Computed values

- Nb₂MoN₃ (Immm): MACE-MPA-0 (machine-learned potential) energy of formation -0.65 eV per atom